Simulation summary

Calculations on hexagonal Cd1 Mg1 S3 Zn1 [P63mc, hexagonal] with PET-OMAD-S (machine-learned potential) yield an elastic stiffness constant C44 of 16.83 GPa, a ν_VRH of 0.352, a polycrystalline longitudinal sound velocity of 4.892 km/s, a speed of sound (shear waves, polycrystal) of 2.337 km/s and a θ_D from elastic constants of 278.8 K.

Calculations on a sulfur dopant on a nitrogen site (S_N) in hexagonal Co3N (site fraction 1/6) with DFT (r2SCAN) yield an a-axis length of 4.587 Å, a c of 4.384 Å, an avg. dopant–NN distance (6 neighbors) of 2.077 Å and a lattice volume change on a per-atom basis of 4.920 %.

Calculations on Ba5Bi3O [Fmmm] with r2SCAN+D3(BJ) yield a calculated E_LUMO − E_HOMO of 0.146 eV.

Calculations on Ga substituting for Zn in RbZn2BO3Br2 [R32] (1 in 8) with r2SCAN0 (remark: doubtful: the result may have an error that comes from the set-up or the analysis) yield a maximum local spin moment of 0.208 μB.

Calculations on a germanium dopant on an aluminum site (Ge_Al) in tetragonal Al2 Ru1 [I4/mmm, tetragonal] (site fraction 1/32) with DFT-PBEsol yield a substitution energy of 0.69 eV.

Calculations on a neutral F interstitial in Hf2TiGeO8 [P2/m] (24-atom cell) with DFT (r2SCAN) yield a net spin magnetic moment per cell of 1 μB and a maximum local spin moment of 0.344 μB.

Calculations on the (100) surface of monoclinic As2 Au4 Ba1 [C2/m, monoclinic] (4.0 Å thick film) with HISS yield a density of states within about 0.2 eV of the Fermi energy of 0.288 states/eV per atom.

With PET-OMat-S (machine-learned potential), we obtain for Hf2Co6B [Fm-3m] a G_Hill of 99.91 GPa, an isotropic Young's modulus in the Voigt–Reuss–Hill (VRH) scheme of 256.8 GPa, an elastic stiffness constant C11 of 324.7 GPa, an elastic stiffness constant C12 of 136.1 GPa, an elastic stiffness constant C44 of 103.8 GPa and a ν_VRH of 0.285.

Calculations on La3Ag3In [P-1] with DFT-PBEsol yield a density of states within about 0.4 eV of the Fermi energy of 1.092 states/eV per atom.

Calculations on the (001) surface of tetragonal Ba1 Ge6 Ir4 [I-42m, tetragonal] (9.0 Å thick film) with hybrid DFT (HSE06) yield a density of states within about 0.2 eV of the Fermi energy of 0.298 states/eV per atom.

Calculations on the (001) surface of NiAuSn4 [P21/c] (6.6 Å film) with DFT (r2SCAN) yield a work function Φ of 4.40 eV.

With DFT-PBEsol, we obtain for a (110)-oriented slab of Cs1 S3 Sn1 (about 7 Å thick, with selenium in place of the outermost sulfur) a calculated E_gap of 1.88 eV.

With DFT-PBEsol, we obtain for a germanium dopant on a manganese site (Ge_Mn) in tetragonal F5 Mn1 Rb2 [P4/mmm, tetragonal] (site fraction 1/4) a substitution energy of 0.72 eV.

Calculations on hexagonal Al3 Fe1 Ti2 [P63/mmc, hexagonal] with PBEsol+DMFT yield a maximum dynamically screened moment of a d shell in the paramagnetic state of 0.695 μB and a largest instantaneous d-shell magnetic moment of 1.891 μB.

Calculations on monoclinic Co5 Fe2 Pd5 [C2/m, monoclinic] with DFT-PBEsol yield a calculated E_gap of 0.00 eV.

With vdW-DF2, we obtain for a two-dimensional (2D) nanosheet of trigonal In1 Si1 Te3 [P-31m, trigonal] (1 ML) a calculated E_gap of 0.56 eV.

Calculations on tetragonal Al1 Mn2 [I4/mmm, tetragonal] with TM (remark: doubtful: it includes the strain energy of another functional's geometry) yield a formation energy of -0.24 eV atom⁻¹.

Calculations on an arsenic dopant on a sulfur site (As_S) (site 1 of 3) in trigonal Cd5 S3 Se5 Zn3 [P3m1, trigonal] (site fraction 1/9) with DFT-PBEsol yield a substitution energy of 2.04 eV.

With r2SCAN+SOC, we obtain for IrRh2In4 [R-3m] (remark: doubtful: it includes the strain energy of another functional's geometry) a formation energy of -0.38 eV atom⁻¹.

Calculations on the (11-20) surface of Fe3Ni5 [R3m] (4.9 Å film) with DFT-PBEsol yield an average nearest-neighbor distance ⟨d_NN⟩ of 2.364 Å, a slab thickness d between the centres of the outermost atoms of 3.794 Å and a minimum nearest-neighbour distance of 2.344 Å.

With DFT (r2SCAN), we obtain for the (110) surface of orthorhombic Ag1 Bi3 Br2 O4 [Amm2, orthorhombic] (5.9 Å thick film) (remark: doubtful: it includes the strain energy of another functional's geometry) a γ_surf of 0.60 J m⁻².

Calculations on monoclinic Al6 Cu6 Ti1 [C2/m, monoclinic] with hybrid DFT (HSE06) yield a density of states within about 0.4 eV of the Fermi energy of 0.249 states/eV per atom.

Calculations on monoclinic Ge3 Ru8 Si1 [Pm, monoclinic] with DFT-PBEsol yield a density of states within about 0.4 eV of the Fermi energy of 0.848 states/eV per atom and an E_mix (ref. Ru2Si and Ru2Ge, both Pnma) of 3.644 meV atom⁻¹.

Calculations on a tin dopant on an aluminum site (Sn_Al) (2-fold site) in hexagonal Al9 Ba1 Mn2 [P6/mmm, hexagonal] (11.1% Sn-doped) with MS1 yield a density of states within about 0.4 eV of the Fermi energy of 0.365 states/eV per atom, a spin polarisation of the electronic states near the Fermi level of -39.90 %, a net spin magnetic moment per cell of 2.643 μB and a maximum local spin moment of 1.489 μB.